Simulation summary

OFR2 gives TiRu2Al3 (P4/mmm, #123) a V/N of 14.2 A^3/atom. rev-vdW-DF2 gives Sc2Se3 (P-3m1) a bulk modulus K of 34 GPa. SCAN+rVV10 predicts that Mg2BiSbO6 (R-3, #148) has a heat of formation of -2.08 eV/atom. PBEsol+D3 predicts that ordered CdSn0.5Si0.5P2 (I-4, #82) (remark: doubtful: it includes the strain energy of another functional's geometry) has a heat of formation of -0.15 eV/atom. GW (G₀W₀@r2SCAN) predicts that Ti3SeS5 (R3, #146) (in the Zr3SeS5 lattice) has a computed lowest direct bandgap of 1.280 eV. DFT-LDA predicts that BaSr2Zn3O6 (C2, #5) has a computed energy band gap of 2.18 eV. hybrid DFT (HSE06) predicts that NaInSnF6 (P312, #149) (remark: without LO-TO splitting) has a highest Γ-point phonon frequency of 556 cm^-1. DFT (PBEsol) predicts that VPt (P4/mmm) has a D(E) averaged from about 0.2 eV below to about 0.2 eV above EF of 0.682 states/eV per atom and an average band velocity magnitude at EF of 4.635 10⁵ m/s.